Calculated properties

[DFT-PBEsol] In5PAs2Sb2 (I-4m2) (remark: without LO-TO splitting): highest zone-center phonon frequency = 284 cm⁻¹
[SevenNet-0 (machine-learned potential)] Mo4C3 (R3m) (remark: without LO-TO splitting): highest zone-center phonon frequency = 628 cm⁻¹
[PET-OMAD-S (machine-learned potential)] IrNb8 (Fmmm) (remark: without LO-TO splitting): highest zone-center phonon frequency = 212 cm⁻¹
[DFT-PBEsol] Ni5HfSc4 (P4/mmm) (remark: without LO-TO splitting): highest zone-center phonon frequency = 263 cm⁻¹